Calculated properties

formula  case  theory  remark  result
SiN:H (amorphous, H content 20 at.%, model Si₄₄N₆₂H₂₆)  reaction Si-H + H2S → Si-SH + H2 of one molecule with one Si-H bond, one 1.47 Å bond chosen for a low-energy saddle point, first coordination shell 1 H + 3 N around the attacked Si and 1 Si around the leaving H  r2SCAN+rVV10  the glass is a bond-switching model  calculated gap of the cell at Γ (before the molecule comes) 4.00 eV; calculated gap of the cell at Γ (with the molecule beside it, before it reacts) 4.09 eV; calculated gap of the cell at Γ (at the transition state) 3.74 eV; calculated gap of the cell at Γ (in the product) 3.90 eV
hydrogenated amorphous silicon carbonitride (a-SiCN:H, 39 at.% H, Si₃₆N₂₂C₂₈H₅₄ cell)  reaction Si-N + H2S → Si-SH + H-N of one molecule with one Si-N bond, one site chosen for a low TS, d(Si–N) = 1.77 Å, neighbors: 2 N + 2 C (attacked Si), 1 H + 2 Si (leaving N), angles to the bond at N = 116°, 118°  PBE0-D3(BJ) on r2SCAN+rVV10 geometries  the glass is a bond-switching model; the attacked bond doesn't fully break  calculated gap of the cell at Γ (in the product) 5.53 eV
methyl-terminated OSG (SiCOH) with Me/Si = 1.0 (Si₂₂C₂₂O₃₃H₆₆ cell)  reaction Si-O + H2 → Si-H + H-O of one molecule with one Si-O bond, one typical bond, r = 1.63 Å, θ(Si–O–Si) = 133°, nearest neighbors of attacked Si: 3 O and 1 C, of leaving O: 2 Si  PBE0-D3(BJ) on r2SCAN+rVV10 geometries  the glass is a bond-switching model  calculated gap of the cell at Γ (before the molecule comes) 7.60 eV; calculated gap of the cell at Γ (with the molecule beside it, before it reacts) 7.65 eV; calculated gap of the cell at Γ (at the transition state) 6.72 eV; calculated gap of the cell at Γ (in the product) 7.61 eV
hydrogenated amorphous silicon carbide (SiC:H) with 42% H (modelled as Si40C44H60)  reaction Si-CH3 + H2O → Si-OH + CH4 of one molecule with one Si-CH3 bond, at one 1.88 Å bond picked as typical, with the attacked Si bonded to 4 C, and the leaving C to 3 H and 1 Si at angles of 106°, 108° and 120° to the bond  r2SCAN+rVV10  the glass is a bond-switching model  calculated gap of the cell at Γ (before the molecule comes) 3.07 eV; calculated gap of the cell at Γ (with the molecule beside it, before it reacts) 3.06 eV; calculated gap of the cell at Γ (at the transition state) 3.06 eV; calculated gap of the cell at Γ (in the product) 3.05 eV
amorphous-phase HfAl₂O₅  reaction Al-O + NH3 → Al-NH2 + H-O of one molecule with one Al-O bond, one representative bond, d(Al–O) = 1.85 Å, forming ∠Al–O–Al = 100° and 131°, attacked Al bound to 5 O, leaving O to 3 Al  PBE0-D3(BJ) on r2SCAN+rVV10 geometries  a learned potential made the glass  calculated gap of the cell at Γ (before the molecule comes) 6.58 eV; calculated gap of the cell at Γ (with the molecule beside it, before it reacts) 6.62 eV; calculated gap of the cell at Γ (at the transition state) 6.04 eV; calculated gap of the cell at Γ (in the product) 6.47 eV
amorphous-phase Sc₂O₃  reaction Sc-O + H2O → Sc-OH + H-O of one molecule with one Sc-O bond, at one 2.11 Å bond picked for a low transition state and for a low product, with the attacked Sc bonded to 6 O, and the leaving O to 4 Sc at angles of 101°, 104° and 113° to the bond  r2SCAN+rVV10  a learned potential made the glass; the attacked bond doesn't fully break  calculated gap of the cell at Γ (at the transition state) 3.90 eV; calculated gap of the cell at Γ (in the product) 3.99 eV
low-density amorphous SiO₂  reaction Si-O + HF → Si-F + H-O of one molecule with one Si-O bond, for one representative 1.62 Å Si–O bond, attacked Si coordinated by 4 O, leaving O by 2 Si, Si–O–Si angle 125°  r2SCAN+rVV10  the glass is a bond-switching model; the attacked bond doesn't fully break  calculated gap of the cell at Γ (at the transition state) 6.18 eV; calculated gap of the cell at Γ (in the product) 5.70 eV
fluorinated silicate glass (SiOF) containing 7 at.% F (Si₃₆F₈O₆₈ cell)  reaction Si-O + HF → Si-F + H-O of one molecule with one Si-O bond, one bond selected for low ETS, r = 1.63 Å, CN(attacked Si) = 4 O, CN(leaving O) = 2 Si, θ(Si–O–Si) = 132°  PBE0-D3(BJ) on r2SCAN+rVV10 geometries  the glass is a bond-switching model; the highest of 2 saddles  calculated gap of the cell at Γ (at the transition state) 8.37 eV
amorphous SiBCN with 8% H (modelled as Si28B24N54C8H10)  reaction B-C + H2 → B-H + H-C of one molecule with one B-C bond, at one 1.61 Å bond picked as typical, with the attacked B bonded to 2 N and 1 C, and the leaving C to 1 B and 3 Si at angles of 102°, 110° and 132° to the bond  PBE0-D3(BJ) on r2SCAN+rVV10 geometries  the glass is a bond-switching model; this glass's gap and easiest reactions may be those of defects  calculated gap of the cell at Γ (before the molecule comes) 4.30 eV; calculated gap of the cell at Γ (with the molecule beside it, before it reacts) 4.29 eV; calculated gap of the cell at Γ (at the transition state) 4.27 eV; calculated gap of the cell at Γ (in the product) 4.30 eV
amorphous Si3N4  reaction Si-N + HF → Si-F + H-N of one molecule with one Si-N bond, at one 1.66 Å bond picked for a low product, with the attacked Si bonded to 4 N, and the leaving N to 2 Si at an angle of 113° to the bond  r2SCAN+rVV10  a learned potential made the glass  calculated gap of the cell at Γ (before the molecule comes) 3.24 eV
amorphous-phase ZrO₂  reaction Zr-O + NH3 → Zr-NH2 + H-O of one molecule with one Zr-O bond, one representative bond, d(Zr–O) = 2.05 Å, forming ∠Zr–O–Zr = 98° and 140°, attacked Zr bound to 7 O, leaving O to 3 Zr  PBE0-D3(BJ) on r2SCAN+rVV10 geometries  a learned potential made the glass; the attacked bond doesn't fully break  calculated gap of the cell at Γ (at the transition state) 5.49 eV; calculated gap of the cell at Γ (in the product) 5.49 eV
PSG with a 1:8 P:Si atomic ratio (modeled as Si₃₂P₄O₇₄)  reaction Si-O + HCl → Si-Cl + H-O of one molecule with one Si-O bond, for one representative 1.63 Å Si–O bond, attacked Si coordinated by 4 O, leaving O by 2 Si, Si–O–Si angle 156°  PBE0-D3(BJ) on r2SCAN+rVV10 geometries  the glass is a bond-switching model  calculated gap of the cell at Γ (before the molecule comes) 7.85 eV; calculated gap of the cell at Γ (with the molecule beside it, before it reacts) 7.85 eV; calculated gap of the cell at Γ (in the product) 7.83 eV
amorphous-phase Na₂Si₂O₅  reaction Si-O + H2O → Si-OH + H-O of one molecule with one Si-O bond, at a representative 1.63 Å Si–O bond, with the attacked Si coordinated by 4 O, and the leaving O by 2 Si and 1 Na at 117° and 122° to that bond  PBE0-D3(BJ) on r2SCAN+rVV10 geometries  a learned potential made the glass; the highest of 2 saddles; a higher saddle may lie on the way  calculated gap of the cell at Γ (at the transition state) 5.85 eV
amorphous organosilicate dielectric (SiCOH) averaging 0.67 methyl groups per silicon atom (simulated as Si₂₇C₁₈O₄₅H₅₄)  reaction Si-O + NH3 → Si-NH2 + H-O of one molecule with one Si-O bond, for one representative 1.61 Å Si–O bond, attacked Si coordinated by 4 O, leaving O by 2 Si, Si–O–Si angle 139°  r2SCAN+rVV10  the glass is a bond-switching model  calculated gap of the cell at Γ (before the molecule comes) 6.13 eV; calculated gap of the cell at Γ (with the molecule beside it, before it reacts) 4.61 eV; calculated gap of the cell at Γ (at the transition state) 5.39 eV; calculated gap of the cell at Γ (in the product) 5.70 eV
amorphous-phase ZrSiO₄  reaction Si-O + H2O → Si-OH + H-O of one molecule with one Si-O bond, one scissile bond (1.64 Å, chosen for a low TS), attacked Si center bound to 4 O, leaving-group O to 1 Si and 2 Zr at 100° and 137° to the scissile bond  PBE0-D3(BJ) on r2SCAN+rVV10 geometries  a learned potential made the glass; the highest of 2 saddles; the attacked bond doesn't fully break  calculated gap of the cell at Γ (at the transition state) 6.05 eV
glassy SiO_x at x = 1.75 (Si₄₀O₇₀ structural model)  reaction Si-O + HF → Si-F + H-O of one molecule with one Si-O bond, for one representative 1.62 Å Si–O bond, attacked Si coordinated by 4 O, leaving O by 2 Si, Si–O–Si angle 135°  PBE0-D3(BJ) on r2SCAN+rVV10 geometries  the glass is a bond-switching model; the attacked bond doesn't fully break  calculated gap of the cell at Γ (in the product) 6.76 eV
amorphous-phase Ta₃N₅  reaction Ta-N + H2O → Ta-OH + H-N of one molecule with one Ta-N bond, one representative bond, d(Ta–N) = 2.17 Å, forming ∠Ta–N–Ta = 98° and 100°, attacked Ta bound to 7 N, leaving N to 3 Ta  PBE0-D3(BJ) on r2SCAN+rVV10 geometries  a learned potential made the glass  calculated gap of the cell at Γ (before the molecule comes) 3.08 eV
amorphous-phase Al₃O₃N  reaction Al-O + H2O → Al-OH + H-O of one molecule with one Al-O bond, cleavage of one typical 1.84 Å bond between the attacked Al (bonded to 3 O, 1 N) and O (bonded to 3 Al, at 112° and 141° to the cleaved bond)  PBE0-D3(BJ) on r2SCAN+rVV10 geometries  a learned potential made the glass; the molecule falls apart with no barrier  calculated gap of the cell at Γ (in the product) 4.51 eV
amorphous-phase Si₂N₂O  reaction Si-O + NH3 → Si-NH2 + H-O of one molecule with one Si-O bond, one typical bond, r = 1.61 Å, θ(Si–O–Si) = 163°, nearest neighbors of attacked Si: 1 O and 3 N, of leaving O: 2 Si  PBE0-D3(BJ) on r2SCAN+rVV10 geometries  a learned potential made the glass  calculated gap of the cell at Γ (before the molecule comes) 5.38 eV; calculated gap of the cell at Γ (with the molecule beside it, before it reacts) 5.39 eV; calculated gap of the cell at Γ (in the product) 5.27 eV
H₁₂Si₁₀₈ model of a-Si:H with 10% H  reaction Si-Si + NH3 → Si-NH2 + H-Si of one molecule with one Si-Si bond, at one 2.48 Å bond picked for a low transition state, with the attacked Si bonded to 1 H and 3 Si, and the leaving Si to 4 Si at angles of 101°, 118° and 126° to the bond  PBE0-D3(BJ) on r2SCAN+rVV10 geometries  a learned potential made the glass; the highest of 2 saddles  calculated gap of the cell at Γ (at the transition state) 2.20 eV
SiN:H (Si-rich, amorphous, H content 13 at.%, model Si₅₂N₅₆H₁₆)  reaction Si-N + H2O → Si-OH + H-N of one molecule with one Si-N bond, one representative 1.75 Å bond, attacked Si coordinated by 1 H and 3 N, leaving N by 3 Si at 108° and 125° to that bond  PBE0-D3(BJ) on r2SCAN+rVV10 geometries  the glass is a bond-switching model; the attacked bond doesn't fully break  calculated gap of the cell at Γ (at the transition state) 3.92 eV; calculated gap of the cell at Γ (in the product) 3.91 eV
amorphous Si-O-C network in which 9% of the atoms are C and none are H (model stoichiometry Si₄₂C₁₀O₆₄)  reaction Si-O + HCl → Si-Cl + H-O of one molecule with one Si-O bond, for one representative 1.63 Å Si–O bond, attacked Si coordinated by 4 O, leaving O by 2 Si, Si–O–Si angle 134°  PBE0-D3(BJ) on r2SCAN+rVV10 geometries  the glass is a bond-switching model  calculated gap of the cell at Γ (before the molecule comes) 7.16 eV; calculated gap of the cell at Γ (with the molecule beside it, before it reacts) 7.20 eV
amorphous-phase Si₄O₅N₂  reaction Si-O + NH3 → Si-NH2 + H-O of one molecule with one Si-O bond, one typical bond, r = 1.61 Å, θ(Si–O–Si) = 149°, nearest neighbors of attacked Si: 3 O and 1 N, of leaving O: 2 Si  PBE0-D3(BJ) on r2SCAN+rVV10 geometries  a learned potential made the glass  calculated gap of the cell at Γ (before the molecule comes) 6.73 eV; calculated gap of the cell at Γ (with the molecule beside it, before it reacts) 6.65 eV; calculated gap of the cell at Γ (at the transition state) 6.11 eV; calculated gap of the cell at Γ (in the product) 6.59 eV
amorphous-phase GeSe₂  reaction Se-Se + HF → Se-F + H-Se of one molecule with one Se-Se bond, at one 2.36 Å bond picked as typical, with the attacked Se bonded to 1 Se and 1 Ge, and the leaving Se to 1 Ge and 1 Se at an angle of 98° to the bond  PBE0-D3(BJ) on r2SCAN+rVV10 geometries  a learned potential made the glass; the attacked bond doesn't fully break  calculated gap of the cell at Γ (in the product) 2.21 eV
amorphous-phase HfSiO₄  reaction Hf-O + H2 → Hf-H + H-O of one molecule with one Hf-O bond, one typical site with d(Hf–O) = 2.24 Å, CN(attacked Hf) = 6 O, CN(leaving O) = 1 Si + 2 Hf, angles at O = 104° and 127° to this bond  PBE0-D3(BJ) on r2SCAN+rVV10 geometries  a learned potential made the glass; the attacked bond doesn't fully break  calculated gap of the cell at Γ (at the transition state) 6.60 eV; calculated gap of the cell at Γ (in the product) 6.30 eV
OSG (SiCOH) with one methyl group per three Si atoms (modeled as Si₃₀C₁₀O₅₅H₃₀)  reaction Si-O + H2 → Si-H + H-O of one molecule with one Si-O bond, one bond selected for low ETS, r = 1.62 Å, CN(attacked Si) = 4 O, CN(leaving O) = 2 Si, θ(Si–O–Si) = 122°  r2SCAN+rVV10  the glass is a bond-switching model  calculated gap of the cell at Γ (before the molecule comes) 6.27 eV; calculated gap of the cell at Γ (with the molecule beside it, before it reacts) 6.31 eV; calculated gap of the cell at Γ (at the transition state) 6.26 eV; calculated gap of the cell at Γ (in the product) 6.30 eV
B-doped silica glass with B/Si = 4/15 (simulated as Si₃₀B₈O₇₂)  reaction Si-O + H2O → Si-OH + H-O of one molecule with one Si-O bond, for one representative 1.63 Å Si–O bond, attacked Si coordinated by 4 O, leaving O by 2 Si, Si–O–Si angle 140°  PBE0-D3(BJ) on r2SCAN+rVV10 geometries  the glass is a bond-switching model  calculated gap of the cell at Γ (before the molecule comes) 8.24 eV; calculated gap of the cell at Γ (with the molecule beside it, before it reacts) 7.99 eV; calculated gap of the cell at Γ (at the transition state) 7.97 eV; calculated gap of the cell at Γ (in the product) 8.17 eV
amorphous-phase InGaZnO₄  reaction Zn-O + H2O → Zn-OH + H-O of one molecule with one Zn-O bond, attack on Zn in one ZnO4 unit, breaking a representative 1.98 Å bond to O with 3 Zn and 1 In neighbors at 86°, 109° and 114° to that bond  PBE0-D3(BJ) on r2SCAN+rVV10 geometries  a learned potential made the glass; the molecule falls apart with no barrier  calculated gap of the cell at Γ (in the product) 3.14 eV
amorphous-phase Al₂SiO₅  reaction Si-O + H2O → Si-OH + H-O of one molecule with one Si-O bond, attack on Si with 4 O ligands, at one bond of length 1.57 Å selected for a low TS, leaving O attached to 1 Si and 1 Al at 147° relative to the bond  PBE0-D3(BJ) on r2SCAN+rVV10 geometries  a learned potential made the glass; the attacked bond doesn't fully break  calculated gap of the cell at Γ (at the transition state) 6.07 eV; calculated gap of the cell at Γ (in the product) 6.19 eV
amorphous-phase Hf₂Si₂O₅N₂  reaction Si-N + NH3 → Si-NH2 + H-N of one molecule with one Si-N bond, one bond picked for low TS energy, r = 1.78 Å, attacked Si coordination: 2 O + 2 N, leaving N coordination: 1 Si + 3 Hf (98°, 112°, 136° to the bond)  PBE0-D3(BJ) on r2SCAN+rVV10 geometries  a learned potential made the glass; the highest of 2 saddles; a higher saddle may lie on the way  calculated gap of the cell at Γ (at the transition state) 5.00 eV
borophosphosilicate glass with three B and two P to 14 Si (modelled as Si28B6P4O75)  reaction P=O + H2O → P(OH)-OH of one molecule with one P=O bond, at one 1.45 Å bond picked as typical, with the attacked P bonded to O at 1.45, O at 1.57, O at 1.57 and O at 1.58 Å, and the double bond's O to P at 1.45 Å, the 1st of 2 such  PBE0-D3(BJ) on r2SCAN+rVV10 geometries  the glass is a bond-switching model  calculated gap of the cell at Γ (before the molecule comes) 7.73 eV; calculated gap of the cell at Γ (with the molecule beside it, before it reacts) 7.88 eV; calculated gap of the cell at Γ (at the transition state) 7.18 eV; calculated gap of the cell at Γ (in the product) 7.81 eV
amorphous-phase MgAl₂O₄  reaction Al-O + H2O → Al-OH + H-O of one molecule with one Al-O bond, one representative bond, d(Al–O) = 1.78 Å, forming ∠Al–O–Al = 112° and 117°, attacked Al bound to 4 O, leaving O to 3 Al  PBE0-D3(BJ) on r2SCAN+rVV10 geometries  a learned potential made the glass  calculated gap of the cell at Γ (before the molecule comes) 5.84 eV; calculated gap of the cell at Γ (with the molecule beside it, before it reacts) 5.82 eV